First-principles data

Calculations on rhombohedral Sr2Ni5Si3 in R-3m with r2SCAN+rVV10 yield a signed spin polarisation of the current (majority +, minority −) of 0.0 %, an rms group velocity of electrons at the Fermi energy of 5.88 10⁵ m/s, a ρλ of 11.9 10⁻¹⁶ Ω m², a ρλ along the best axis of 8.0 10⁻¹⁶ Ω m² and a maximum directional plasma frequency ωp,max of 6.28 eV. With DFT-r2SCAN, we obtain for orthorhombic Ca2Pd2Be in Immm a signed spin polarisation of the current (majority +, minority −) of 0.0 %, a lowest intraband plasma frequency over all polarization directions of 4.13 eV, a maximum directional plasma frequency ωp,max of 6.31 eV, a ρλ of 13.4 10⁻¹⁶ Ω m², a ρλ along the best axis of 9.5 10⁻¹⁶ Ω m² and a ρλ along the worst axis of 17.9 10⁻¹⁶ Ω m².